Al₅TaTi₄(110) slab (P4/mmm), film 4.0 angstroms in thickness by DFT-r2SCAN => average nearest-neighbor distance 2.723 Å, vertical distance between the film's topmost and bottommost nuclei 1.980 Å, separation of the closest pair of atoms 2.671 Å
N₃NbTa₅ (R3), Ta-site Sb (Sb_Ta) (site 3 of 3), 1-in-20 replacement by DFT-r2SCAN => average DOS within approximately ±0.4 eV of the Fermi level 0.441 states/eV per atom
HgS₄SeZn₄(100) slab (Imm2), film 5.8 angstroms in thickness by DFT-PBEsol => IP 5.63 eV
Ca₆O₄S₄V (I4/mmm) by DFT-PBEsol => ρ 2.856 g cm⁻³, average nearest-neighbor distance 2.371 Å, cell length a 7.484 Å, unit-cell edge length c 10.04 Å, nearest-neighbor distance averaged over O atoms 1.967 Å, nearest-neighbor distance averaged over S atoms 2.576 Å
Hf2ZrSe4 (P1) by DFT-r2SCAN => atomic volume 22.1 Å³ per atom
LaNiSc₂ (P4/mmm), Ni-site Co (Co_Ni), 1-in-8 replacement by AM05 => average DOS within approximately ±0.4 eV of the Fermi level 1.183 states/eV per atom
Ga₂Hf₂Pt (C2/m) by DFT-PBEsol => average DOS within approximately ±0.4 eV of the Fermi level 0.597 states/eV per atom
S₈SnTaTiV (P2/m) by r2SCAN+D3(BJ) => atomic volume 20.2 Å³ per atom
Cu₂La₂O₅ (Pbam) by DFT-r2SCAN => ΔHf -2.37 eV atom⁻¹
Co₃V, (0001) thin film, around 14 angstroms thick, outermost cobalt swapped out for iron by DFT-PBEsol (remark: doubtful) => total magnetic moment per atom 0.41 μ_B/atom
YAu2Al4Si (P4/nmm), In substituting for Au (5-fold site), 1 in 8 by DFT-r2SCAN => substitution energy E_sub 2.58 eV
AlTi₇ (Fm3̄m), Al-site Ga (Ga_Al), 1-in-4 replacement by r2SCAN+D3(BJ)-ATM => substitution energy E_sub -0.21 eV
GaSc₃ (P6₃/mmc) by DFT-HSE06 (remark: doubtful: it includes the strain energy of another functional's geometry) => ΔHf -0.35 eV atom⁻¹
C₃Cr₂La₂ (C2/m), Cr-site Mo (Mo_Cr), 1-in-8 replacement by DFT-PBEsol => average DOS within approximately ±0.4 eV of the Fermi level 0.663 states/eV per atom
Pt2TeSe3 (Pmc21) by DFT-r2SCAN => average DOS within approximately ±0.4 eV of the Fermi level 0.325 states/eV per atom
Si3Ge2Sn (I-4m2), (100) surface, 8.0 Å film, hydrogen-capped by HISS => E_vac − E_CBM 3.22 eV